First-principles data

Task: estimate the DD-PBE0 on HSE06 geometries result for a zirconium–carbon defect pair (Zr(Al)–C(N)) in aluminium nitride (charge -1, spin 1/2, about Cs symmetry, nucleus: Al with 4 N at 1.86 to 1.91 Å, 3.01 Å from the atom with the most spin) (remark: the isotropic part lacks core polarization).
Answer: isotropic ²⁷Al HFCC 28.3 MHz and ²⁷Al anisotropic hyperfine constant b (A∥ = a + 2b) -0.41 MHz